Calculations on a Ca–N defect pair (Ca_La–N_O) in rhombohedral perovskite LaAlO3 with HSE (remark: Ca_La–N_O(+6) may not be converged) yield a binding energy E_b (energy cost of separating the pair) for Fermi level at the valence band maximum of 2.18 eV.